compound; space group; system; functional; result
PtFe8; I4/mmm; -; hybrid DFT (HSE06); "near-Fermi-level density of states (DOS, window half-width ≈ 0.2 eV) 0.351 states/eV per atom; spin polarisation near the Fermi level -44.01 %; max. atomic spin moment ms 3.074 μ_B"
V3SiC; Pnma; (0 0 1) surface plane, 11.1 Å thick layer; hybrid DFT (HSE06); near-Fermi-level density of states (DOS, window half-width ≈ 0.2 eV) 0.375 states/eV per atom
Co2BaSi2; -; slab model of the (101) surface, ca. 11 Å thick, in the ordered crystal's own setting; DFT (r2SCAN); near-Fermi-level density of states (DOS, window half-width ≈ 0.2 eV) 0.474 states/eV per atom
Rh3Cr; P63/mmc; -; PBEsol+SOC; "near-Fermi-level density of states (DOS, window half-width ≈ 0.2 eV) 1.078 states/eV per atom; max. atomic spin moment ms 1.209 μ_B; largest magnitude of the atomic orbital moment μL 0.014 μ_B"